Calculated properties

- O vacancy with added 2 H near the interface of SiO2 on the polar faces of 4H-SiC (model 3), 0.8 Å into the amorphous SiO2 from interface 1, the Si face, (0001), of 4H-SiC against SiO2: r²SCAN (remark: one site in one model; not checked against measurements) binding energy (positive if bound) relative to 2 separate atoms of interstitial H 5.0 Å into the amorphous SiO2 (Fermi level at the VBM of 4H-SiC) 1.57 eV, binding energy (positive if bound) relative to 2 separate atoms of interstitial H 5.0 Å into the amorphous SiO2 (Fermi level at mid-gap of 4H-SiC) 3.33 eV, binding energy (positive if bound) relative to 2 separate atoms of interstitial H 5.0 Å into the amorphous SiO2 (Fermi level at the CBM of 4H-SiC) 1.81 eV